Computed values

With TM, we obtain for MgB2GeO6 [R-3] a volume of 8.7 A^3/atom. With DFT (PBEsol), we obtain for In2AgAu2Ni3 [Amm2] (same cell size and shape as Ni3Au2AgBi2) a density of states within about 0.2 eV of the Fermi energy of 0.676 states/eV per atom. With WC, we obtain for ZnPb2S3 [Immm] (remark: doubtful: the gap is so narrow that the bands may be crossed or inverted) a calculated min. direct gap of 1.078 eV. Calculations on Rh8Fe2TiZrMg4 [I4/mmm] with r2SCAN meta-GGA (remark: doubtful: the average over energy may be far from the value at the Fermi level itself, and can even change the other way) yield a density of states within about 0.4 eV of the Fermi energy of 0.262 states/eV per atom and a near-EF spin polarization of 7.68 %. With HSE12+SOC, we obtain for Ga3Au4MgCa2 [P-4m2] a density of states within about 0.2 eV of the Fermi energy of 0.335 states/eV per atom. Calculations on Al4Ag3InCo2 [Amm2] with r2SCAN meta-GGA yield a density of states within about 0.2 eV of the Fermi energy of 0.267 states/eV per atom, a near-EF spin polarization of 2.55 % and a largest local spin magnetic moment μ_spin of 0.777 Bohr magnetons. Calculations on CdZn7O8 [P3m1] with r2SCAN meta-GGA yield a ΔHf of -1.59 eV atom⁻¹. With HISS+SOC, we obtain for C10H8I2N2Pd [C2/c] (remark: doubtful) an electron effective mass m* of 2.79 mₑ.